| compound | symmetry | theory | energy relative to the composition-weighted average of CoV and CoNb in their P4/mmm forms [meV/atom] |
|---|---|---|---|
| Co<sub>4</sub>NbV<sub>3</sub> | I4/mmm | RPA@r2SCAN | 20.49 |